Computed values

clean Mo(110) surface, reaction C8H20NSi* → CH2* + C7H18NSi* at a full inhibitor layer of butyl(dimethylamino)dimethylsilane (bound by SiMe2(nBu)(NMe2) → SiC8H20N* + ½ H2; 2.0 per nm²), 1.54 nm² surface unit cell | transition-state theory on rev-vdW-DF2//r²SCAN+rVV10 (remark: r2SCAN+rVV10 missed its lab check on layers' densities and losses; an unconfirmed saddle; with estimated vibrations) | Arrhenius activation energy of the forward reaction (250 °C) 0.30 eV | log10 of the rate constant of the forward reaction in s⁻¹ (250 °C) 10.5 | log10 of the forward rate per site in s⁻¹, ignoring the reverse reaction (250 °C) 10.5
bare TiN(100), reaction C5H9O2* → C5H9O* + O* at a full inhibitor layer of pivalic acid (bound by tBuCOOH → C5H9O2* + ½ H2; 3.9 per nm²), 1.78 nm² cell | transition-state theory on rev-vdW-DF2//r²SCAN+rVV10 (remark: r2SCAN+rVV10 missed its lab check on layers' densities and losses; with estimated vibrations) | Arrhenius activation energy of the forward reaction (250 °C) 1.99 eV | log10 of the rate constant of the forward reaction in s⁻¹ (250 °C) -5.8 | log10 of the forward rate per site in s⁻¹, ignoring the reverse reaction (250 °C) -5.8
amorphous HfO2 with 6.7 OH per nm², reaction FC6H4NH2* → FC6H4NH2 at a full inhibitor layer of FC6H4NH2 (bound by FC6H4NH2 + OH* → C6H5NF* + H2O; 3.3 per nm²), 1.19 nm² cell | transition-state theory on optB88-vdW//r²SCAN+rVV10 (remark: r2SCAN+rVV10 missed its lab check on layers' densities and losses; one patch of a glass that a learned potential made; the saddle may be that of another motion) | Arrhenius activation energy of the forward reaction (250 °C) 0.36 eV | log10 of the rate constant of the forward reaction in s⁻¹ (250 °C) 9.9 | log10 of the reverse rate constant in s⁻¹ (250 °C) 9.4
bare Ru(0001), reaction C4H10N* → C4H9N + H* at a full inhibitor layer of butylamine (bound by BuNH2 → C4H10N* + ½ H2; 2.5 per nm²), 1.57 nm² cell | transition-state theory on optB88-vdW//r²SCAN+rVV10 (remark: r2SCAN+rVV10 missed its lab check on layers' densities and losses) | Arrhenius activation energy of the forward reaction (250 °C) 0.71 eV | log10 of the rate constant of the forward reaction in s⁻¹ (250 °C) 6.8 | log10 of the reverse rate constant in s⁻¹ (250 °C) 6.1 | Arrhenius activation energy of desorption of the gaseous product (250 °C) 1.51 eV | log10 of the rate constant of desorption of the gaseous product in s⁻¹ (250 °C) 4.6